1. GeCSn14 in F-43m, #216: PET-MAD-S 1.6 (machine-learned potential) formation energy 0.2 eV atom⁻¹
2. spinel MgGa2O4 in Fd-3m: DFT-PBE formation energy -2.1 eV atom⁻¹